First-principles data

Crystal  Symmetry  System  Theory  Hole drift mobility along the second-best axis at T = 600 K from AMSET [cm2/V·s]  Relative contribution of polar optical phonons to hole scattering in the pure crystal at 600 K [%]  Hole POP scattering rate at 600 K (undoped crystal) [per ps]  AMSET carrier mobility at a p-type doping level of 10¹⁹ cm⁻³ and T = 600 K [cm2/V·s]  AMSET-predicted p-type electrical conductivity at a carrier density of 10¹⁹ cm⁻³ and T = 600 K [S/cm]  Maximum p-type power factor along the best axis at 600 K from AMSET [μW/(cm K²)]
Sr3Ir(CN)3  P63/m  temperature: 600, carriers: holes, doping: 19  r2SCAN  0.0  92  937.1  0.0  1  2.0
BiSr4NTe  I4mm  temperature: 600, carriers: holes, doping: 19  r2SCAN  13  97  242.1  10  16  3.97
TaSr3Sb3O  Pnma  temperature: 600, carriers: holes, doping: 19  r2SCAN  5  96  248.5  5  7  7.9
SnMgCu2Te4  I-42m  temperature: 600, carriers: holes, doping: 19  r2SCAN  82  87  32.7  62  112  27.3
Ga3CuP2Se2  P-4m2  temperature: 600, carriers: holes, doping: 19  r2SCAN  24  91  85.1  14  22  38.6
HgCu2SiS4  I-42m  temperature: 600, carriers: holes, doping: 19  r2SCAN  5  94  230.0  5  7  22.4